When Sc2Cu3Al5 (Cmc21) is calculated with r2SCAN, the electrical resistivity due to phonon scattering at 300 K in the direction of highest conductivity, calculated with r²SCAN is 15.66 micro-ohm cm. We ran r2SCAN on rhombohedral LiSbO3 (R-3, #148) and found that its maximum directional lattice thermal conductivity at 300 K from the Boltzmann transport equation with r2SCAN is 12.43 W/m-K. We ran Meep, on r2SCAN on hexagonal NaNi2Ge (P63/mmc, #194) and found that its ER of the wire-grid polarizer (WGP) at 193 nm is 18.5 dB and its TM transmittance of the wire-grid polarizer at 193 nm is 27 %. When cubic YRuGa3 (Pm-3m, #221) is calculated with r2SCAN, the ΔHf is -0.63 eV atom⁻¹. When orthorhombic ordered CdTe0.25S0.75 (Pmn21, #31) is calculated with HSEsol (remark: without LO-TO splitting), the maximum zone-center phonon frequency (no LO-TO splitting) is 293 1/cm. When monoclinic MnPt2Se6 (C2/m, #12) is calculated with r2SCAN, the magnetic moment per atom is 0.00 μ_B/atom. When the monoclinic K5Hg2Te5 (311) surface (C2/m, #12) is calculated with r2SCAN+rVV10, the ionization energy is 4.12 eV. When cobaltite (CoAsS) is calculated with Meep, on r2SCAN with the gap of HSE06, the ER of the wire-grid polarizer (WGP) at 248 nm is 35.9 dB and the TM transmittance of the wire-grid polarizer at 248 nm is 46 %. We ran a fit to the RPA's screening (on r2SCAN's bands) on tetragonal Ba2OTe (P4/nmm, #129) and found that its screening wave vector is 1.19 Å⁻¹. When Hf3Nb2B6 (Cmmm) is calculated with r2SCAN, the ΔHf is -0.89 eV atom⁻¹. We ran r2SCAN+rVV10 on orthorhombic CdIn2GeN4 (Pmn21, #31) and found that its ΔHf is -0.15 eV atom⁻¹. We ran r2SCAN on monoclinic SrAl4O7 (C2/c, #15) and found that its static k value is 7.2. When the tetragonal Ag2CdSiTe4 (103) surface (I-42m, #121) is calculated with r2SCAN+rVV10, the specific surface energy is 0.44 J/m^2. We ran strained cells' stresses (r2SCAN) on SrPo (Fm-3m) and found that its longitudinal elastic constant cl (input to AMSET) is 57 GPa. When beta-Tm2Si2O7 is calculated with HSE06 (remark: 4f levels left out), the computed direct band gap is 6.65 eV and the computed band gap in the presence of spin-orbit coupling is 6.65 eV. When rhombohedral HgInAsSe (R3m, #160) (temperature: 300, grain: 20, mass of: Hg, mass: 112.4) is calculated with Boltzmann equation in r2SCAN+rVV10, with Hg's mass set to 112.4 (remark: without scattering by electrons), the κL along b at 300 K (r2SCAN, phonon BTE, modified mass for one element) is 1.89 W/m-K, the κL along c at 300 K (r2SCAN BTE, mass of one atomic species changed) is 1.43 W/m-K and the average lattice thermal conductivity at 300 K for a grain size of 20 nm (BTE, r2SCAN, atomic mass of one element modified) is 0.97 W/m-K. When rhombohedral RbSmS2 (R-3m, #166) is calculated with r2SCAN+rVV10, the ΔHf is -2.16 eV atom⁻¹. We ran r2SCAN, from the Fermi surface on C14 HfAl2 (P63/mmc, #194) and found that its directionally averaged Drude plasma energy is 2.14 eV. When the tetragonal Hg4BeSe5 (210) surface (I-4, #82) is calculated with r2SCAN, the specific surface energy is 0.23 J/m^2. When Ti8O2N3 (R-3m) (double counting: following, bands: r2scan, kelvin: 600, wavelength: 5000) is calculated with r2SCAN+DMFT at 600 K with no U on the anions, the Eg from paramagnetic DMFT optics is 0.0 eV, the reflectivity at 5000 nm (DMFT) is 83 %, the optical absorption coefficient α at λ = 5000 nm (DMFT) is 26.6 per μm, the optical spectral weight ratio SW_DMFT/SW_band (0.5 eV cutoff) is 100 %, the flat-surface solar absorptivity calculated by DMFT is 37.9 % and the visible light transmittance of a 10 nm metal film (DMFT) is 24 %. When monoclinic Fe3Ni8 (C2/m, #12) is calculated with r2SCAN, the average volume per atom is 10.8 Å3/atom. We ran r2SCAN on monoclinic Ca2RuIrO6 (P21/c, #14) and found that its reflectivity at 58.4 nm (TDDFT) is 7.7 %, its reflectivity at 30.4 nm (TDDFT) is 3.89 %, its 1/α at 58.4 nm (TDDFT) is 8.0 nm and its 1/α at 30.4 nm (TDDFT) is 10.6 nm. We ran HSE06, with r2SCAN's spin-orbit correction on tetragonal Ag2MgGeTe4 (I-42m, #121) (wavelength: 780, thickness: 2000, diameter: 20, bias: 3, gap: HSE06, bands: hse06) and found that its computed photodiode Eg is 0.62 eV. We ran r2SCAN on monoclinic InIr2O6 (P21/m, #11) and found that its K0 is 196 GPa. We ran r2SCAN on tetragonal Sr4As2O (I4/mmm, #139) and found that its average volume per atom is 27.4 Å3/atom. We ran Boltzmann equation in r2SCAN+rVV10 on tetragonal ZnAlBS4 (I-4, #82) and found that its κph anisotropy ratio (max/min, 300 K, r2SCAN-BTE) is 1.26, its minimum principal component of κph(300 K) from the BTE at the r²SCAN level is 13.35 W/m-K, its mode-averaged phonon linewidth normalized by frequency at 300 K in r2SCAN with van der Waals corrections is 1.0 % and its lattice thermal conductivity (κxx + κyy + κzz)/3 at 300 K (r2SCAN, BTE) is 14.49 W/m-K. We ran r2SCAN on the (021) surface of FeCoB (Fmmm) and found that its E_vac − EF is 4.58 eV. We ran r2SCAN+U on triclinic PbCuF6 (P-1, #2) and found that its average volume per atom is 13.7 Å3/atom. When AlMoO3 (P21/m) is calculated with r2SCAN, the computed energy gap is 1.51 eV. We ran r2SCAN+U, with HSE06's ε∞ on orthorhombic Ca2MnTiO5 (Ima2, #46) and found that its highest optical phonon frequency for q → 0 including the nonanalytic term is 807 1/cm and its refractive index for light polarised along the slowest principal axis is 2.08. When the (102) surface of MnCo2Ga4 (P4/mmm) is calculated with r2SCAN, the specific surface energy is 1.64 J/m^2. We ran PBEsol, with HSE06's band energies on CsRb(SH)2 (I4/m) and found that its acoustic phonon contribution to electron resistivity (to the nearest 5%) is 0.00 %, its momentum relaxation time τm of electrons is 9 fs, its μn from full matrix elements, maximum over axes is 45 cm²/Vs, its HSE06 electron DOS effective mass is 0.39 m_0, its ab-plane electron mobility μe for tetragonal, trigonal or hexagonal symmetry is 39 cm²/Vs and its electron weighted mobility μw (mobility × DOS mass^(3/2)) is 10 cm²/Vs.